First-principles data

1. amorphous In-Ga-Zn oxide (In:Ga:Zn = 2:1:3), 36 Zn atoms, defect-free, quenched sample 4: r2SCAN with semicore states (remark: such values missed their lab check; a learned potential made the glass) mean size of the quadrupole coupling C_Q of ⁶⁷Zn (over all) 19.6 MHz, mean size of the quadrupole coupling C_Q of ⁶⁷Zn (over the 28 bonded to 4 O) 19.9 MHz, mean size of the quadrupole coupling C_Q of ⁶⁷Zn (over the 8 bonded to 5 O) 18.7 MHz